Computed values

With HSE06 (partly with r2SCAN force constants) + T-matrix, we obtain for Zn incorporated on the C sublattice in β-carborundum (charge state +4, Zn relaxed off-center, resembling an interstitial–vacancy pair) (remark: not checked against measurements; the defect's scattering is probably a little low; a charged defect's resonance can depend on the cell's size; from a small supercell, whose images affect the defect strongly) a minimum resonant phonon-scattering frequency, sharp or broad, from the phase shifts δ(ω) of 3.3 THz.
With HSE06 (partly with r2SCAN force constants) + T-matrix, we obtain for a vacancy on the N sublattice of AlN (aluminium nitride) (charge state +1) (remark: not checked against measurements; the defect's scattering is probably a little low; a charged defect's resonance can depend on the cell's size; a lower structure may have been missed; this charge state may not be the stable one) a minimum resonant phonon-scattering frequency, sharp or broad, from the phase shifts δ(ω) of 5.2 THz.